Simulation summary

Hf₃PTe₃ in P2₁/m, (010) surface plane, film thickness 3.8 Å / PBEsol / workfunction: 4.23 eV
La₂Rh₂Ga in Cmce, (110) surface plane, film thickness 7.6 Å / r2SCAN / workfunction: 3.07 eV